Simulation summary

Formula, Space group, Theory, m_e*[010] [m0], Electron effective mass along a direction 10° from [10−1] [m0], Electron effective mass along a direction 10° from [101] [m0]
KAgCl2, "P2_1/c, monoclinic", r2SCAN+rVV10, 0.40, 0.48, 0.61